Calculated properties

| Compound | Symmetry | Case | Functional | Remark | Valence band maximum below the vacuum level [eV] | lab value |
|---|---|---|---|---|---|---|
| K2UO4 | I4/mmm | (001) surface, 6.6 Å film | HSEsol | - | 4.79 | - |
| ordered Hg₀.₅Zn₀.₅S₀.₇₅Te₀.₂₅(11-20) | P3m1 | 8.1 Å thick layer | LDA | - | 5.49 | - |
| SrGe₂As₂ | - | isolated sheet | mBEEF | - | 4.90 | - |
| Ca₂LaSbO₆(001) | P2₁/c | 16.5 Å thick layer | HSE06 | doubtful: the cells may differ in a second way, such as a distortion that only some of them made, so their differences needn't come from the stated change | 5.36 | - |
| Cd₂HgS₂Te(100) | I-4m2 | 6.5 Å thick layer | PBEsol | - | 5.24 | - |
| ordered HfPtS₁.₅Se₂.₅ | - | Te replacing S (Te_{S}) (site 1 of 3) in a sheet, site fraction 1/9 | HSE06 | - | 6.11 | - |
| ScIn3AlN5 | Imm2 | (100) surface, 3.4 Å film | PBEsol | - | 4.66 | - |
| Pb₃SSeTe(110) | C2/m | 12.4 Å thick layer | HISS | - | 5.11 | - |
| InGa2TeSe2 | Cm | sheet, 1 layer | rVV10 | doubtful | 5.38 | - |
| In₅AlAs₆(10-10) | P31m | 12.7 Å thick layer | HSE06 | - | 5.37 | - |
| MoSeTe | P6₃mc | isolated sheet, 2L | HSE06@PBE | doubtful | 4.30 | - |
| InAs(001) | P4₂/mnm | 8.6 Å thick layer | WC | - | 5.07 | InAs (F-43m): ionisation energy 5.31 eV (photothreshold) |